First-principles data

HSE06 gives tetragonal KNaBaH$_4$ (space group I4mm) a theoretical band gap of 4.18 eV.
r2SCAN+D4 predicts that Cu4SBr2 (space group P21) has a theoretical band gap of 1.03 eV.
r2SCAN gives LiRh2P (space group Fm-3m) a theoretical band gap of 0.00 eV.
r2SCAN predicts that monoclinic Na$_2$TeO$_3$ (space group P2$_1$/c) has a theoretical band gap of 3.69 eV.
r2SCAN predicts that KCaBe4As4 (space group Cmmm) has a theoretical band gap of 0.00 eV.
r2SCAN gives RbPdH2 (space group P4/mmm) a theoretical band gap of 0.00 eV.
r2SCAN predicts that hexagonal K$_2$NiP (space group P-6m2) has a theoretical band gap of 0.00 eV.
HSE06 gives trigonal Ca$_4$AsCl$_5$ (space group P-3m1) a theoretical band gap of 3.10 eV.